Simulation summary

compound & symmetry & system & functional & remark & top zone-centre optical mode [1/cm] \\
\hline
silver aluminum sulfide & P4$_2$/m, #84 & same cell size and shape as AgAlSe$_2$ & DFT-PBEsol & without LO-TO splitting & 487 \\
Ge3Se2Te & C2/c & - & PET-MAD-S 1.6 (machine-learned potential) & without LO-TO splitting & 178 \\
lanthanum ditelluride & C2/m, #12 & - & DFT-r2SCAN & without LO-TO splitting & 151 \\
L12 MgAg$_3$ & - & - & DFT-PBEsol & without LO-TO splitting & 227 \\
ThNa$_2$Br$_6$ & P$\bar{3}$1m, #162 & - & r2SCAN+D3(BJ) & without LO-TO splitting & 189 \\
In$_2$B$_2$AsP$_3$ & Pm, #6 & - & DFT-PBEsol & without LO-TO splitting & 693 \\
Na6OTe2 & P-3m1 & - & r2SCAN+D3(BJ)-ATM & without LO-TO splitting & 385 \\
ordered Ga$_{0.5}$Al$_{0.5}$N & R$\bar{3}$m, #166 & pressurized to 3 GPa & DFT-r2SCAN & without LO-TO splitting & 727 \\